At the DFT-HSE06 level, ordered AlP0.6Sb0.4(100) in Imm2, no. 44 (6.1 Å thick layer) shows a computed minimum direct band gap of 0.826 eV.

At the SevenNet-0 (machine-learned potential) level, Ca3LaNi8 in R3m, no. 160 shows a bulk modulus B0 of 97 GPa.

At the HISS level, a sheet of GeS (remark: doubtful) shows an IP of 7.4 eV.

At the DFT (LDA) level, the P_i^× defect in Ge3PS4Y8 in R-3m, no. 166 (pure-element reservoirs, 32-atom supercell) (remark: doubtful: it includes the strain energy of another functional's geometry) shows a formation energy E_f of 0.3 eV.